DFT results

formula & symmetry & method & largest shear thickness coupling k2 [%] & largest clamped film e31f [C/m²] & largest harvesting figure [GPa] \\
\hline
TiAuIn & F-43m & DFT-r2SCAN & 0.1 & 0.12 & 0.06 \\